Simulation summary

| Formula | Space group | System | Functional | Remark | Result |
|---|---|---|---|---|---|
| ZnWO4 (zinc tungsten oxide) | P2/c | O_i | HSE06 hybrid DFT | further charges may be stable | donor level (+/0) above E_v 1.31 eV; donor level (+/0) below E_c 3.08 eV; transition level (0/2−) above E_v 3.32 eV; transition level (0/2−) below E_c 1.07 eV |
| ordered Sr0.8Ca0.2O | I4/m | Li_Ca | DD-RSH-CAM | further charges may be stable | donor level (+/0) above E_v 1.38 eV; donor level (+/0) below E_c 5.14 eV; acceptor level (0/−) above E_v 1.88 eV; acceptor level (0/−) below E_c 4.64 eV |